Relaxed structures from a DFT study of Si on Al's site near the interface of Al2O3 on Si(001)

They can include metastable forms and reference structures, such as a clean host or a free molecule. Learned potentials proposed many of the starting structures, and made any amorphous part.

A periodic cell (Al107H8O186Si209, charge +1), relaxed in HSE06:
510
Lattice="10.8885 10.8885 0 -10.8885 10.8885 0 0.0498 0.3116 31.9149" pbc="T T T"
O -0.933 12.643 0.031
O 1.403 4.217 0.097
O -6.887 7.091 0.094
O 4.02 7.053 0.11
O 1.096 14.801 0.101
Si -2.538 2.583 0.534
Si 0.201 5.281 0.544
Si -5.815 5.923 0.513
Si 5.098 5.887 0.535
Si -4.91 10.404 0.504
Si 5.981 10.436 0.486
Si 7.7 8.764 0.65
Si -2.49 13.434 0.573
Si 0.088 16.192 0.629
Si -0.214 0.464 0.666
Si 2.522 3.167 0.725
Si -7.879 8.243 0.703
Si 3.017 8.214 0.656
Si -3.181 8.759 0.685
Si -0.175 11.25 0.77
Si 2.482 13.962 0.83
Si 1.341 6.972 1.791
Si 6.761 6.977 1.847
Si -4.026 12.196 1.843
Si 6.85 12.227 1.827
Si 1.376 17.82 1.819
Si -1.366 4.165 1.885
Si -4.13 6.964 1.856
Si 9.467 9.708 1.867
Si 1.39 1.543 1.987
Si 4.078 4.33 1.984
Si -6.618 9.662 2.003
Si -1.481 9.725 1.978
Si 4.258 9.668 1.952
Si -1.419 15.046 1.972
Si 4.041 15.247 1.968
Si 1.385 12.359 2.108
Si -5.389 13.72 3.15
Si 5.47 13.715 3.134
Si -2.725 5.585 3.176
Si 0.002 8.319 3.187
Si -8.081 11.031 3.244
Si -2.766 16.496 3.221
Si -0.007 19.191 3.163
Si -0.033 2.858 3.333
Si 2.679 5.668 3.301
Si 2.842 10.986 3.303
Si 8.179 11.027 3.344
Si 2.671 16.533 3.347
Si -5.389 8.26 3.385
Si 5.482 8.267 3.359
Si -2.751 11.031 3.424
Si -0.044 13.737 3.387
Si -4.078 4.209 4.539
Si -9.502 9.656 4.549
Si 1.35 4.254 4.636
Si -1.362 6.952 4.567
Si 1.387 9.644 4.592
Si -6.756 12.417 4.596
Si 4.144 12.417 4.617
Si -4.086 15.094 4.578
Si -1.361 17.847 4.574
Si -1.358 1.498 4.688
Si -6.815 6.955 4.693
Si 4.068 6.957 4.679
Si -4.069 9.631 4.744
Si 6.841 9.642 4.687
Si -1.375 12.388 4.739
Si 1.348 15.126 4.68
Si 0.043 0.118 5.96
Si -2.734 2.887 5.981
Si 2.746 2.879 5.956
Si -5.423 5.553 5.959
Si -0.006 5.612 5.979
Si 5.45 5.562 5.967
Si -8.176 8.334 5.995
Si -2.67 8.279 6.023
Si 2.722 8.321 6.013
Si 8.208 8.289 6.01
Si -5.445 11.048 6.015
Si 0.046 11.007 5.989
Si 5.477 11.044 6.003
Si -2.738 13.788 6.021
Si 2.75 13.75 5.983
Si -0.012 16.506 5.994
Si 1.391 1.496 7.32
Si -1.359 4.242 7.336
Si 4.098 4.222 7.333
Si -4.064 6.915 7.34
Si 6.822 6.922 7.337
Si 9.579 9.667 7.339
Si 1.392 12.381 7.347
Si 4.111 15.109 7.334
Si 1.368 6.954 7.359
Si -6.813 9.683 7.359
Si -1.308 9.66 7.355
Si 4.093 9.684 7.352
Si -4.075 12.403 7.374
Si 6.831 12.406 7.365
Si -1.357 15.139 7.362
Si 1.371 17.853 7.354
Si 0.013 2.859 8.679
Si -2.699 5.587 8.719
Si 2.753 5.585 8.696
Si -5.425 8.305 8.687
Si 0.034 8.322 8.725
Si 5.467 8.307 8.693
Si -8.163 11.034 8.717
Si -2.675 11.032 8.7
Si 2.739 11.027 8.723
Si 8.221 11.034 8.697
Si -5.441 13.774 8.71
Si 0.015 13.751 8.696
Si 5.459 13.769 8.708
Si -2.705 16.487 8.727
Si 2.758 16.478 8.688
Si 0.029 19.217 8.717
Si 1.381 4.221 10.032
Si -4.039 9.662 10.04
Si 6.855 9.666 10.041
Si -6.79 12.396 10.042
Si 4.106 12.398 10.045
Si 1.389 15.118 10.035
Si -1.327 1.505 10.087
Si -4.055 4.227 10.069
Si -6.768 6.939 10.067
Si 4.119 6.938 10.068
Si -1.341 6.977 10.057
Si -9.515 9.678 10.095
Si 1.38 9.673 10.1
Si -1.333 12.392 10.09
Si -4.062 15.117 10.07
Si -1.34 17.873 10.058
Si 2.727 2.845 11.392
Si -2.72 2.859 11.438
Si -5.364 5.613 11.441
Si 0.032 5.611 11.37
Si 5.52 5.613 11.445
Si -8.139 8.296 11.418
Si -2.691 8.32 11.444
Si 2.751 8.293 11.425
Si 8.201 8.324 11.447
Si -5.381 11.064 11.364
Si 5.513 11.066 11.368
Si -2.727 13.748 11.438
Si 2.734 13.739 11.393
Si 0.033 16.505 11.37
Si 0.018 0.142 11.481
Si 0.017 11.029 11.479
Si -1.356 4.29 12.704
Si -6.715 9.683 12.671
Si 4.175 9.687 12.672
Si -6.742 15.065 12.69
Si 4.154 15.07 12.692
Si -1.361 15.181 12.7
Si 1.397 1.514 12.818
Si 1.371 6.932 12.781
Si -4.071 12.372 12.831
Si 1.394 12.408 12.811
Si 6.823 12.377 12.833
Si 1.373 17.825 12.78
Si -3.996 6.963 12.855
Si -1.378 9.682 12.85
Si 9.515 9.684 12.854
Si -3.995 17.853 12.854
Si 2.815 5.519 14.008
Si 2.819 16.414 14.006
Si -0.05 2.945 14.056
Si -5.371 8.422 14.105
Si 5.521 8.425 14.102
Si -8.033 10.985 14.066
Si 2.854 10.997 14.06
Si -0.059 13.834 14.05
Si -2.613 5.574 14.223
Si -0.018 8.277 14.164
Si -5.449 13.754 14.162
Si 5.447 13.763 14.166
Si -2.616 16.461 14.224
Si -0.014 19.167 14.168
Si -2.748 11.038 14.271
Si 8.149 11.044 14.27
Si -6.739 6.967 15.265
Si 4.149 6.967 15.254
Si 1.434 15.082 15.347
Si 1.44 4.186 15.362
Si -9.446 9.663 15.37
Si 1.437 9.672 15.357
Si -1.387 1.658 15.512
Si 4.098 12.375 15.55
Si -1.398 12.545 15.509
Si -4.062 15.086 15.519
Si 6.838 15.092 15.527
Si -6.786 12.36 15.554
Si -1.29 6.939 15.682
Si -4.121 9.683 15.711
Si 6.772 9.691 15.702
Si -1.291 17.83 15.681
Si 0.463 0.601 16.402
Si 0.459 11.494 16.396
Si 2.144 13.181 16.55
Si -5.188 5.908 16.645
Si 5.695 5.907 16.639
Si 2.675 8.137 16.606
Si -8.729 13.168 16.561
Si 2.675 19.015 16.63
Si 0.525 5.805 16.76
Si 0.518 16.688 16.757
Si -2.908 8.106 17.027
Si -2.94 13.619 17.026
Si 7.971 13.628 17.033
Si -2.914 18.999 17.019
O 1.57 7.024 17.138
Si -5.285 11.32 17.092
Si 5.612 11.336 17.067
O 1.569 17.898 17.166
O -4.034 6.916 17.291
O -4.04 17.811 17.265
O -3.911 12.268 17.499
O 6.985 12.284 17.488
H 0.145 0.309 17.828
H 4.923 5.356 17.769
O -7.292 8.705 17.808
O 3.594 8.717 17.784
H 0.151 11.219 17.83
H 4.916 16.236 17.76
O 2.204 2.355 18.222
O 0.461 5.049 18.212
O 2.145 13.259 18.211
O 0.438 15.919 18.2
O -2.352 8.767 18.384
O 8.515 8.757 18.391
O -2.619 14.248 18.45
O -2.581 3.35 18.464
O -5.673 11.264 18.728
O 5.218 11.279 18.697
Al 1.084 3.629 19.247
O -9.388 10.046 19.289
O 1.506 10.039 19.288
Al 1.626 11.748 19.283
Al -9.244 11.751 19.29
Al 1.078 14.515 19.262
Al 3.735 8.271 19.441
Al -3.836 11.783 19.4
Al 7.047 11.796 19.383
Al -7.138 8.277 19.47
O 2.52 4.658 19.615
O -5.437 7.622 19.631
O 5.431 7.61 19.609
O -2.079 11.508 19.606
O 8.802 11.502 19.594
O 2.517 15.572 19.587
O 0.37 2.054 19.68
Al 1.176 16.951 19.718
Al 1.177 6.044 19.761
O 0.38 12.936 19.758
O -5.458 15.574 19.835
O 5.441 15.616 19.812
O -2.972 16.516 19.833
O -2.934 5.612 19.871
Al -2.211 9.64 19.928
Al 8.649 9.653 19.923
Al -4.592 6.167 20.049
O 2.261 7.472 19.988
Al -4.634 17.041 20.043
O 2.256 18.378 20.004
Al -3.219 3.779 20.14
O -0.177 7.208 20.106
Al -3.262 14.67 20.121
O -0.193 18.106 20.058
O -3.948 10.172 20.305
O 6.906 10.192 20.295
O -4.302 13.182 20.311
O 6.61 13.194 20.303
Al 0.865 19.678 20.349
Al 0.872 8.782 20.353
Al -6.399 11.113 20.427
Al 4.474 11.106 20.369
O 2.949 11.972 20.448
O -7.955 11.943 20.508
Al -1.029 1.594 20.621
Al 3.924 4.405 20.594
O 0.294 4.67 20.577
Al 3.93 15.345 20.561
O 0.304 15.588 20.566
Al -1.783 17.565 20.645
Al -1.736 6.625 20.725
O -6.572 9.418 20.705
O 4.295 9.419 20.663
Al -1.051 12.487 20.664
O -0.693 9.655 20.819
O -0.718 20.51 20.81
Al 6.027 8.737 20.947
Al -4.829 8.735 20.969
O -2.779 8.109 21.079
O -1.826 14.033 21.12
O -2.822 19.025 21.065
O -1.794 3.119 21.165
O 4.194 13.958 21.604
O -6.729 13.907 21.659
O -4.73 6.608 21.803
O 6.129 6.601 21.789
O -5.602 11.612 21.941
O 5.208 11.646 21.905
O -0.232 0.921 22.024
O 3.433 5.477 22.019
Al 2.928 12.783 22.025
Al 5.879 13.4 22.047
O 3.447 16.41 22.001
Al -0.425 4.404 22.148
O 1.395 9.172 22.1
O -0.334 11.83 22.146
Al -8.059 12.778 22.067
Al -4.997 13.382 22.073
O -3.935 14.95 22.055
O 6.961 14.94 22.058
Al -0.46 15.455 22.111
O 1.391 20.096 22.115
O -1.775 5.669 22.245
O -1.81 16.651 22.189
O 1.642 14.027 22.333
O 1.552 3.095 22.4
Al -0.204 10.011 22.544
Al -0.228 20.928 22.515
O -4.596 9.147 22.738
O 6.188 9.147 22.713
Al -6.189 6.476 22.756
Al 4.678 6.456 22.753
Al -2.655 8.437 22.886
Al 8.211 8.457 22.87
Al -4.14 10.939 22.934
Al 6.632 10.937 22.908
O -3.457 12.567 22.902
O 7.352 12.56 22.913
Al -2.516 14.036 22.931
Al -2.547 3.106 22.974
Al 2.203 4.622 22.989
Al 2.203 15.574 22.959
O 0.753 16.553 23.021
Al -3.634 5.566 23.101
O 0.742 5.566 23.061
O -0.871 8.251 23.149
Al -3.646 16.478 23.088
O -6.851 7.987 23.25
O 8.309 10.221 23.25
O 2.179 11.777 23.236
O -0.887 19.227 23.191
O 3.983 7.944 23.252
O -2.455 10.201 23.313
O -8.689 11.744 23.334
O -0.756 14.174 23.347
O -0.803 3.135 23.45
Al 2.412 8.705 23.405
Al -8.411 8.792 23.394
Al 0.541 12.88 23.352
Al 0.438 1.768 23.53
Al 0.027 6.952 23.937
Al 0.051 17.927 23.938
O -3.23 18.059 23.942
O -3.202 7.139 23.962
O -5.524 13.628 23.983
O 5.251 13.603 23.976
O 5.506 16.448 23.992
O -5.371 16.462 23.994
O -0.188 21.753 24.237
O -2.911 4.338 24.317
Al -5.85 9.186 24.277
Al 4.95 9.171 24.258
O 0.042 10.582 24.324
O -2.87 15.264 24.293
O 3.027 4.142 24.455
O -5.09 10.828 24.507
O 5.672 10.823 24.477
O 2.972 15.079 24.46
O 1.478 7.773 24.583
O 1.508 18.758 24.56
O 3.137 9.715 24.71
O -7.628 9.757 24.728
Al -6.093 15.092 24.709
Al 4.753 15.089 24.706
Al 9.095 10.496 24.823
Al -1.619 10.381 24.884
Al 1.969 11.268 24.98
Al -8.644 11.345 25.092
Al -5.705 12.322 25.107
Al 4.979 12.285 25.08
O 0.99 12.987 25.123
O 1.119 2.038 25.304
O -0.591 17.065 25.337
O -0.597 6.128 25.362
Al -1.991 5.054 25.597
Al -3.44 7.666 25.647
Al 7.388 7.704 25.62
O -5.122 8.297 25.644
O 5.698 8.303 25.632
O 3.333 12.404 25.616
Al -1.983 15.983 25.599
O 8.545 9.058 25.698
O -7.345 12.467 25.684
O -2.223 8.962 25.753
Al 2.299 13.967 25.785
Al 2.395 3.137 25.857
Al 2.031 8.445 26.183
O -2.3 11.386 26.208
O 8.485 11.492 26.176
Al 2.048 19.359 26.177
O -9.401 10.249 26.418
O -3.145 17.026 26.428
O -3.119 6.102 26.462
O 1.493 10.208 26.525
O -6.335 15.22 26.488
O 4.531 15.235 26.481
O 1.9 4.875 26.645
O -4.908 12.904 26.591
O 5.776 12.851 26.58
O 1.862 15.785 26.666
O 3.506 18.343 26.73
O -0.989 4.221 26.813
O 3.488 7.428 26.76
Al 0.317 5.741 26.911
O -0.998 15.207 26.879
Al 0.285 16.695 26.913
Al 3.47 16.614 27.023
Al 3.474 5.7 27.077
O 0.817 7.523 27.189
Al -3.424 12.255 27.214
Al 7.294 12.267 27.167
O 0.813 18.466 27.154
Al 8.205 9.794 27.344
Al -5.644 8.13 27.417
Al 5.194 8.131 27.413
Al -2.627 9.756 27.369
O -3.626 8.303 27.692
O 7.22 8.324 27.668
Al -10.452 10.899 27.703
Al 0.411 10.893 27.735
Al -6.088 13.739 27.685
Al 4.686 13.742 27.706
O -8.077 13.751 27.706
O 2.745 13.75 27.66
O 0.04 12.554 27.864
O -0.946 20.671 27.903
Al -1.228 2.979 27.982
O -0.927 9.752 28.034
Al -1.035 13.873 28.027
O 7.947 13.549 28.136
Al -3.286 17.515 28.147
Al -3.25 6.606 28.18
O 7.013 10.911 28.228
O -2.757 13.509 28.21
O -0.258 1.542 28.309
O -5.203 6.547 28.255
O 5.662 6.542 28.252
O -3.787 10.897 28.253
O -6.169 9.439 28.372
O 4.66 9.43 28.378
Al -0.246 19.093 28.435
Al -0.223 8.148 28.469
O -1.475 17.874 28.528
O -1.446 6.937 28.601
Al 1.921 15.169 28.596
Al 1.931 4.208 28.747
O 0.522 5.25 28.685
O 0.533 16.242 28.703
O 3.379 5.245 28.844
O -6.415 12.247 28.793
O 4.315 12.239 28.817
O 3.362 16.183 28.79
O -9.079 10.969 28.923
Al -8.146 12.444 28.944
Al 2.57 12.471 28.936
O -5.182 14.65 28.946
O 5.606 14.648 28.96
Al -5.394 10.756 29.125
Al 5.397 10.772 29.122
O 1.706 10.922 29.141
O -2.912 5.224 29.279
O -2.914 16.159 29.279
Al 5.064 5.369 29.413
Al 5.024 16.285 29.394
Al -3.488 14.525 29.512
Al 7.298 14.525 29.513
Al -1.063 5.412 29.618
Al -1.085 16.423 29.571
O -0.993 3.514 29.668
O -0.933 14.535 29.709
O 1.664 2.733 29.831
O 1.673 13.756 29.839
O 0.657 8.621 29.867
O 0.528 19.523 29.863
Al -0.003 2.102 30.141
Si 1.384 9.896 30.427
Al -9.5 9.974 30.359
O 5.675 10.922 30.84
O -5.188 10.894 30.854
Al 0.238 13.986 30.852
O -10.482 11.366 31.024
O -5.344 16.422 31.044
O 5.504 16.447 31.026
O -3.239 14.02 31.139
O 7.526 14.056 31.141
O -0.595 6.015 31.172
H -2.658 8.704 31.233
H 8.167 8.682 31.187
O -0.629 16.866 31.197
O 2.667 9.482 31.287
O 0.458 10.878 31.333
O -8.318 9.606 31.511
H -7.529 13.726 31.553
H 3.255 13.653 31.61
O -1.117 2.003 31.884
